{"compound": "oxidation by aqueous peracetic acid (PAA) of the Ge–Ge bond in germanium modeled as a Ge(GeH3)(OH)2–GeH3 cluster", "system": "stepwise oxidation mechanism, 3 additional explicit waters, etchant concentration 1 mol/L", "method": "ωB97M-V/SMD//B3LYP-D4", "remark": "this method missed its lab check; the change with temperature is unreliable; B3LYP-D4 and ωB97M-V disagree, so the saddle may be misplaced; probably too high, as this functional overestimates saddles with a long O-O bond; ωB97M-V's barriers for Ge and SiGe are far above those from measured etch rates", "ΔG‡(80 °C, largest rise from reactants or any earlier minimum) [kJ mol⁻¹]": 113.2, "log10 of the Eyring rate constant per bond (s⁻¹) at 80 °C and 1 M etchant": -3.9}
{"compound": "cubic diamond (C)", "system": "S_C–H_i center, charge 0, spin 1/2, about Cs symmetry, nucleus: C with 3 C at 1.51 to 1.54 Å and 1 S at 1.78 Å, 1.78 Å from the atom with the most spin", "method": "r²SCAN on HSE06 geometries", "remark": "in a test radical the isotropic part was over 25% off the all-electron value", "¹³C Fermi contact term a [MHz]": 148, "dipolar ¹³C hyperfine coupling constant T (A∥ = a_iso + 2T) [MHz]": 9.37}
{"compound": "the gas-phase protolysis Co(EtCp)2 + HCOOH → Co(EtCp)(HCOO) + EtCpH", "system": "EtCpH: 1-ethylcyclopentadiene", "method": "r²SCAN-D4//ωB97X-D3(BJ)", "remark": "the same calculation in ωB97M-V missed its lab check on activation energies; the saddle lies below the separated products; part of the path wasn't followed, so the barrier may be higher", "ΔH‡ (298 K, doublet path, vs. separated reactants) [kJ mol⁻¹]": 58.3}
{"compound": "ZnO", "system": "Pt_Zn, 1×10²⁰ defects per cm³ in the -1 charge state, 1 unpaired spin each, Pt displaced from the lattice site, without phonon-carrier scattering", "method": "r²SCAN + T-matrix and Boltzmann transport", "remark": "this method missed its lab check on dopants that give free carriers; the defect's scattering is probably a little low; leaves out scattering by the defect's spin or reorientation", "defect contribution to the mean phonon scattering rate at 1.5 THz [ns⁻¹]": 29, "defect contribution to the mean phonon scattering rate at 2 THz [ns⁻¹]": 100, "defect contribution to the mean phonon scattering rate at 3 THz [ns⁻¹]": 80, "defect contribution to the mean phonon scattering rate at 4 THz [ns⁻¹]": 75}
{"compound": "sphalerite (ZnS)", "system": "Mg diffusing interstitially, path: the lowest for long-range travel, charge +2", "method": "HSE06 hybrid DFT", "remark": "a rival form or path lies close; not checked against measurements", "migration volume (positive if pressure raises the barrier) [Å3]": 2.6, "rate of change of the diffusion barrier with equibiaxial tensile strain in the (001) plane [meV/%]": -10, "smallest signed change in migration barrier per unit tensile strain over all orientations, uniaxial stress along [110] [meV/%]": -22, "(∂Em/∂ε)_max over orientations, uniaxial stress along [110], tension positive [meV/%]": 12}
{"compound": "amorphous In-Ga-Zn oxide (In:Ga:Zn = 2:1:2)", "system": "O atom (neighbours Ga at 1.93 Å (which has 3 O), In at 2.06 Å (5 O), In at 2.08 Å (4 O); 2.99 Å from the defect) at an O vacancy (charge 0; the missing O was bonded to 1 In, 1 Ga and 1 Zn; nearest metals Ga at 1.7 Å, Zn at 1.8 Å, Zn at 2.6 Å, In at 2.9 Å and Ga at 3.7 Å)", "method": "r2SCAN meta-GGA", "remark": "such values missed their lab check; a learned potential made the glass", "C_Q (e²qQ/h) of ¹⁷O [MHz]": 5.44, "quadrupolar asymmetry parameter ηQ": 0.23}
{"compound": "the reaction NH3* → NH2* + H* on Mo(321) precovered with 7.2 Br per nm²", "system": "1.11 nm² cell", "method": "RPBE//rev-vdW-DF2", "barrier height from the adsorbed reactant to the transition state [eV]": 1.01, "reverse activation barrier from the separately adsorbed products [eV]": 1.77, "TS energy shift, covered minus clean surface, gas-referenced [eV]": 0.63}
{"compound": "GaN(10-10) (initially clean) + 1.0 HBr(ads) per nm²", "system": "surface unit cell of 0.99 nm²", "method": "r²SCAN+rVV10", "remark": "from a provisional projection", "mean ICOHP in the starting surface of the nitrogen–gallium back bonds that remain intact, surface N subsequently bonded to 1 added H [eV]": -7.05, "final-state average ICOHP of the unbroken back bonds to Ga of surface N atoms having 1 added H neighbors [eV]": -5.56}
{"compound": "zinc-blende GaP", "space_group": "F-43m", "system": "Si on Ga's site next to a vacancy of P, charge +1, spin 1/2, about Cs symmetry, nucleus: Si with 3 P at 2.29 Å, part of the defect and with the most spin", "method": "HSE06 hybrid DFT", "remark": "this charge is never the stable one; the isotropic part lacks core polarization", "²⁹Si A-tensor principal component of least magnitude [MHz]": -578, "²⁹Si A-tensor principal component of second-largest magnitude [MHz]": -578, "largest-magnitude principal component of A(²⁹Si) [MHz]": -693}
{"compound": "the reaction H2* → 2 H* on Al-terminated γ-TiAl(110) precovered with 11.0 Cl per nm²", "system": "1.37 nm² cell", "method": "rev-vdW-DF2", "remark": "this method missed its lab check on clean surfaces' barriers; the surface itself rearranges; the layer rearranges into a lower form than its reference; the layer has a lower arrangement that the search missed; the barrier may be too high, as the path starts above the reactants' lowest state; counts from the reactant's rearranged layer; the top may be too high, as its layer is in a higher form than the reactant's; may include a further rebuilding of the surface; the layer is metastable; the saddle is mainly another motion than the bond's breaking", "barrier height from the adsorbed reactant to the transition state [eV]": 1.60}
{"compound": "the second intermediate in the aqueous cleavage of the Si-O bond of Si(CH3)(OH)2-OSiH3 (a cluster model of a low-k organosilicate) by H2O2 (keeping its O-O bond)", "system": "3 further explicit waters, etchant at 1 mol/L, associative path; at this point: adduct", "method": "B3LYP-D4/C-PCM", "distance between the central Si and the leaving O [Å]": 2.010}
{"compound": "the reaction AlI* → Al* + I* on Al-terminated NiAl(100)", "method": "RPBE//rev-vdW-DF2", "barrier height from the adsorbed reactant to the transition state [eV]": 0.56, "transition-state level on the energy profile, with the gas-phase reactant as zero [eV]": -1.99}
{"compound": "single-silanol-terminated (101) surface of α-cristobalite SiO2 with a hydroxyl density of 4.9 nm⁻²", "system": "etch step (*CH2)Si(CH3)3 + HF(g) + H2O(g) → *CH3 + H2O(g) + SiF(CH3)3(g) (HF breaking the last Si-C back bond, with H2O as the proton's relay), 1.63 nm² supercell", "method": "HSE06-D3(BJ)//r²SCAN+rVV10", "remark": "r2SCAN+rVV10 missed its lab check on barriers", "ΔE‡ relative to the adsorbed reactants [eV]": 1.75, "relative TS energy (separated reactants = 0) [eV]": 0.39, "ΔE‡_rev (adsorbed products → TS) [eV]": 2.32, "effective activation energy Ea,eff (largest rise from any state to any subsequent state, desorption included) [eV]": 1.75}
{"compound": "2H-WS2 (P63/mmc) with Tc on 4.17% of the W sites (7.7×10²⁰ cm⁻³)", "system": "bulk layered crystal, periodic array of neutral dopants, at the undoped r2SCAN+rVV10 lattice, site symmetry mm2, no spin-orbit coupling", "method": "r²SCAN on r²SCAN+rVV10 geometries", "remark": "not checked against measurements; another form is close in energy, and other methods may prefer it", "magnetic moment per impurity atom [μB]": 0.99, "Tc magnetic moment [μB]": 0.46, "magnetic moment on the nearest neighbors of Tc [μB]": 0.11}
{"compound": "borophosphosilicate glass with three B and two P to 14 Si (modelled as Si28B6P4O75)", "system": "reaction B-O + HBr → B-Br + H-O of one molecule with one B-O bond, at one 1.37 Å bond picked for a low transition state, with the attacked B bonded to 3 O, and the leaving O to 1 B and 1 Si at an angle of 118° to the bond", "method": "PBE0-D3(BJ) on r²SCAN+rVV10 geometries", "remark": "the glass is a bond-switching model; the attacked bond doesn't fully break", "calculated band gap Eg at Γ for the transition structure [eV]": 6.23, "calculated Γ–Γ gap of the periodic cell in the product configuration [eV]": 6.40}
{"compound": "an O vacancy near the interface of SiO2 on Si(001)", "system": "0.1 Å into the Si from interface 1, total charge 0, reaction: Si-Si + HF → Si-F + H-Si", "method": "r2SCAN meta-GGA", "remark": "one path at one site in one model; not checked against measurements", "forward activation energy [eV]": 1.42, "backward barrier [eV]": 1.99, "reaction energy [eV]": -0.57}